DFT results

Compound & Space group & Case & Theory & Remark & Substitution energy [eV] \\
\hline
In$_{7}$Sn$_{2}$ intermetallic & P-31m, trigonal & Si$_{\mathrm{Sn}}$ defect, substitution level 1/6 & HSE06 & doubtful: it includes the strain energy of another functional's geometry & 1.1 \\
lithium silver titanium sulfide (Li$_{2}$Ag$_{2}$TiS$_{4}$) & I-42m, tetragonal & Sb$_{\mathrm{Ti}}$ defect, substitution level 1/4 & GGA-PBEsol & - & 5.6 \\
Al1 As1 Ga1 Sb1 & Cm, monoclinic & Ge$_{\mathrm{Ga}}$ defect (site 1 of 3), substitution level 1/9 & r²SCAN+D3(BJ) & doubtful & 1.3 \\
MgY$_{2}$ intermetallic & P4/mmm, tetragonal & La$_{\mathrm{Y}}$ defect (13-fold site), substitution level 1/16 & optPBE-vdW & - & 0.0 \\
Hf4Ti2Al3C3 & C2/c & Ge substituting for C (site 2 of 2), 1 in 6 & GGA-PBEsol & - & 3.2 \\
Mn$_{7}$Co intermetallic & Fm-3m, cubic & Cu$_{\mathrm{Co}}$ defect, substitution level 1/4 & r²SCAN & doubtful: it includes the strain energy of another functional's geometry & 0.6 \\
Mg$_{4}$AuSn intermetallic & R-3m, rhombohedral & Ga$_{\mathrm{Mg}}$ defect (10-fold site), substitution level 1/16 & r²SCAN+rVV10 & doubtful & 0.1 \\
calcium germanide (Ca$_{5}$Ge$_{3}$) & I4/mcm, tetragonal & Pb$_{\mathrm{Ge}}$ defect (8-fold site), substitution level 1/12 & MS-PBEl & doubtful: it includes the strain energy of another functional's geometry & -0.2 \\
C11b molybdenum digermanide & - & Pt$_{\mathrm{Ge}}$ defect, substitution level 1/18 & PET-OMat-S (machine-learned potential) & - & 0.9 \\
Hf$_{2}$V$_{3}$Pt intermetallic & R-3m, rhombohedral & Pd$_{\mathrm{Pt}}$ defect, substitution level 1/4 & GGA-PBEsol & - & 1.2 \\
Ta$_{2}$Co$_{2}$Al intermetallic & P4/mbm, tetragonal & Ga$_{\mathrm{Al}}$ defect, substitution level 1/6 & r²SCAN & - & 0.3 \\
HfRuGe & Cc & Sn substituting for Ge (next to 3 Hf and 6 Ru), 1 in 12 & MACE-MPA-0 (machine-learned potential) & - & 0.9 \\
strontium zinc fluoride (SrZnF$_{5}$) & C2/c, monoclinic & K$_{\mathrm{Sr}}$ defect, substitution level 1/4 & r²SCAN+D4+SOC & doubtful: it includes the strain energy of another functional's geometry & 7.1 \\
UReB3 & P63/mmc & Zr substituting for U, 1 in 6 & PET-OMat-S (machine-learned potential) & - & -0.1 \\
1T-vanadium diselenide & P-3m1, trigonal & P$_{\mathrm{Se}}$ defect, substitution level 1/18 & LDA & doubtful: it includes the strain energy of another functional's geometry & 0.8 \\
calcium tungsten nitride (Ca$_{3}$WN$_{3}$) & P6$_{3}$/m, hexagonal & P$_{\mathrm{N}}$ defect, substitution level 1/12 & GGA-PBEsol & - & 1.1 \\
Mo3Te4 & R-3 & Ag substituting for Mo, 1 in 12 & PET-OMAD-S+D3(BJ) (machine-learned potential) & - & 1.7 \\
MgHf$_{3}$Pd$_{12}$ intermetallic & P4/mmm, tetragonal & Au$_{\mathrm{Pd}}$ defect (site 1 of 5), substitution level 1/24 & N12 & doubtful: it includes the strain energy of another functional's geometry & -0.3 \\
Br12 C1 Sc7 & R3, rhombohedral & Se$_{\mathrm{Br}}$ defect (site 3 of 4), substitution level 1/24 & r²SCAN-L & doubtful: it includes the strain energy of another functional's geometry & 0.5 \\
Cu3Au-type PdCu$_{3}$ & - & Ge$_{\mathrm{Cu}}$ defect, substitution level 1/24 & r²SCAN+rVV10 & doubtful: it includes the strain energy of another functional's geometry & -0.8 \\
Fe2CoGe & F-43m & Li substituting for Ge, 1 in 8 & GGA-PBEsol & - & 1.4 \\
arsenopyrite-type iridium pernitride & - & Hf$_{\mathrm{Ir}}$ defect, substitution level 1/16 & GGA-PBEsol & - & -2.3 \\
Al3 As4 In4 P3 & Cm, monoclinic & Si$_{\mathrm{Al}}$ defect (site 2 of 3), substitution level 1/9 & r²SCAN & doubtful & 2.2 \\
monoclinic Cu$_{2}$SiS$_{3}$ & Cc, monoclinic & Mo$_{\mathrm{Si}}$ defect, substitution level 1/6 & HSE06 & doubtful: it includes the strain energy of another functional's geometry & 1.1 \\